First-principles data

Q: What does r2SCANh give for Zn2SnGeN4 (space group #82)?
A: The theoretical VBM–CBM gap is 1.92 eV.

Q: What does PBEsol give for the (001) surface of Rb4La2BiSbF16 (space group P1)?
A: The surface energy σ is 0.37 J m⁻².

As measured, V2O5 (orthorhombic, Pmmn) has a density of 3.35 g/cm³.
Task: estimate the r2SCAN+U+rVV10 result for V2O5 (space group #62).
Answer: density 3.55 g/cm³ and signed distance to the hull of all other phases (positive above) 24 meV per atom

Q: What does r2SCAN, from the Fermi surface give for MgTi3N4 (space group #221)?
A: The average unscreened plasma frequency is 5.58 eV.

Q: What does r2SCAN give for a (0001) slab of Sc2GaS4 (space group #166)?
A: The surface energy σ is 0.46 J m⁻².

Q: What does r2SCAN give for a (130) slab of ScAlGe (space group #63)?
A: The work function φ is 4.15 eV.

Q: What does r2SCAN give for MgCdZnAs2 (space group I41/acd)?
A: The incompressibility is 55 GPa.

Q: What does r2SCAN give for a (10-1) slab of Mg2SbN (space group #10)?
A: The surface energy σ is 0.41 J m⁻².

Q: What does r2SCAN give for CaAs2P (space group P-1) (no spin)?
A: The cell volume per atom is 22.4 A^3/atom.

Q: What does r2SCAN give for KW2SbO8 (space group #1)?
A: The incompressibility is 29 GPa.

Task: estimate the HSE06 result for BaMg6Si2As2 (space group #166).
Answer: theoretical VBM–CBM gap 0.87 eV

Q: What does r2SCAN give for CsRbAgIn3Te6 (space group #15)?
A: The density is 4.94 g/cm³, the signed distance to the hull of all other phases (positive above) is 1 meV per atom and the cohesion energy is 2.83 eV per atom.

Task: estimate the r2SCAN+rVV10 result for SmHgW2O8 (space group #2).
Answer: incompressibility 46 GPa

Q: What does r2SCAN+rVV10 give for Cs2PdSe16 (space group #117)?
A: The net spin moment is 0.00 μ_B/atom.

Task: estimate the r2SCAN result for Ra2Pd2Au (space group Cmce).
Answer: density 10.20 g/cm³, signed distance to the hull of all other phases (positive above) 27 meV per atom, cohesion energy 3.47 eV per atom and DOS at the Fermi level 0.56 per eV per atom

Task: estimate the r2SCAN+rVV10 result for CsGaTe2 (space group #15).
Answer: pressure dependence of the mean index of refraction d⟨n⟩/dP 113.38 10⁻³ per GPa, maximum stress-optic coefficient 80.18 per TPa, maximum M2 (longitudinal acoustic mode) 552.40 10⁻¹⁵ s³/kg and max. Brillouin FOM (n⁷p²/ρv) 3005.9 10⁻⁹ m² s/kg